DFT results

formula, symmetry, theory, optical reflectivity R at 450 nm [%], optical reflectivity R at 550 nm [%], optical reflectivity R at 633 nm [%], optical reflectivity R at 650 nm [%]
Ti4RhIr, "P4/mmm, No. 123", r2SCAN, 55, 62, 59, 59
In5Sb, "Amm2, No. 38", r2SCAN, 81, 82, 82, 82
CaNiAl, "Pbcm, No. 57", r2SCAN, 51, 55, 58, 58
SrPtZnSi2, "I-4m2, No. 119", r2SCAN, 47, 43, 35, 35
Y2Pt2Zn15, "R-3m, No. 166", r2SCAN, 55, 57, 64, 66
Ba4MgSb3O12, "Im-3m, No. 229", r2SCAN, 10, 8, 6, 5
ScTi2GaN, "P4/mmm, No. 123", r2SCAN, 54, 52, 49, 49
SrCuSn3, Cmcm, r2SCAN, 53, 61, 63, 63
L12 AgAu3, -, r2SCAN, 39, 73, 93, 93
Zr2Pd2Ag2InAl, "P-4m2, No. 115", r2SCAN, 37, 42, 44, 45
YCuP2, "Fmm2, No. 42", r2SCAN, 45, 43, 40, 40
YSc2MgGa4, "R-3m, No. 166", r2SCAN, 58, 59, 60, 60
MoRu3, "P63/mmc, No. 194", r2SCAN, 67, 63, 63, 63
Sr2AuZn, "P21/m, No. 11", r2SCAN, 49, 58, 69, 70
Cu5Te2S2, "C2/m, No. 12", r2SCAN, 26, 31, 36, 36
La4SbTeS2, "Imma, No. 74", r²SCAN+rVV10, 26, 24, 20, 20